Within r2SCAN+rVV10, TlCu2ICl2 in P21/m is found to have an electron effective mass of 0.47 m_e.
SrCaCdAsP in Cmc21 was studied in r2SCAN+rVV10, where its electron effective mass equals 0.38 m_e.
Within r2SCAN, MgNbF6 in C2/m is found to have an electron effective mass of 14.00 m_e.
Within r2SCAN+U, MnTiWO6 in P-31c is found to have an electron effective mass of 4.10 m_e.
Ba(H2PO2)2 in Ccce was studied in r2SCAN+rVV10, where its electron effective mass equals 0.78 m_e.
Within r2SCAN+rVV10, C18H14N4OS in P21 is found to have an electron effective mass of 15.00 m_e.
Within r2SCAN, FrSb(AsO4)2 in P-3 is found to have an electron effective mass of 0.64 m_e.
Within r2SCAN, Li2InIO6 in R3 is found to have an electron effective mass of 0.51 m_e.
NaTlSn2F6 in R3 was studied in r2SCAN+rVV10, where its electron effective mass equals 1.10 m_e.
RbLi3Ta4O12 in Im-3 was studied in r2SCAN, where its electron effective mass equals 0.58 m_e.
Within r2SCAN+U, MgFeGa4O8 in Cm is found to have an electron effective mass of 0.28 m_e.
AgSeF5 in Cc was studied in r2SCAN, where its electron effective mass equals 1.40 m_e.